First-principles data

Q: What does HISS give for CeAgCd2 (space group Fm-3m)?
A: The calculated energy band gap is 0.0 eV.

Q: What does r²SCANh give for RbCuZnS2 (space group Cmme)?
A: The calculated energy band gap is 3.2 eV.

Task: estimate the HSE06 result for a Ga2SnTe(1 1 0) slab (space group I-42d) (8.7 Å thick layer).
Answer: calculated energy band gap 0.9 eV

Task: estimate the PBEsol result for an YZnGa3(1 0 0) slab (space group I4mm) (10.4 Å thick layer).
Answer: calculated energy band gap 0.0 eV

Task: estimate the r²SCAN+rVV10 result for the (100) surface of CdSnWO6 (space group P42nm) (4.8 Å film).
Answer: calculated energy band gap 3.1 eV

Task: estimate the HSE06 result for a Na3VBr6(1 0 0) slab (space group C2) (13.4 Å thick layer).
Answer: calculated energy band gap 2.1 eV

Task: estimate the HSE06 result for a heazlewoodite-type nickel subselenide(0001) slab (19.0 Å thick layer).
Answer: calculated energy band gap 0.0 eV

Task: estimate the r²SCAN+D3(BJ) result for Bi3InSb2Te9 (space group Cm).
Answer: calculated energy band gap 0.3 eV

Q: What does optB88-vdW give for a Nb2IrSi2(1 0 0) slab (space group P4/mbm) (9.2 Å thick layer)?
A: The calculated energy band gap is 0.0 eV.

Task: estimate the r2SCAN result for a BaCdOPo(11-20) slab (space group P63mc) (11.1 Å thick layer).
Answer: calculated energy band gap 1.9 eV

Q: What does HSE03+SOC give for the (11-20) surface of Y2CF2 (space group P-3m1) (9.1 Å film)?
A: The calculated energy band gap is 1.4 eV.

Task: estimate the PBEsol result for Y6NiGe2 (space group P-62m).
Answer: calculated energy band gap 0.0 eV